Hf4GaN2 (Cmcm)
functional: DFT-r2SCAN
ΔH_f: -1.30 eV atom⁻¹

Be16Si16As31N (C2)
functional: r2SCANh
ΔH_f: -0.31 eV atom⁻¹